| Compound | Space group | System | Method | Result |
|---|---|---|---|---|
| neodymium iridate (Nd2Ir2O7) | Fd-3m, No. 227 | - | DFT (PBEsol) | formation energy -2.0 eV/atom |
| CuZn2ScO4 | P-3m1, No. 164 | (10-10) face | r2SCAN meta-GGA | surface energy 1.1 J/m2 |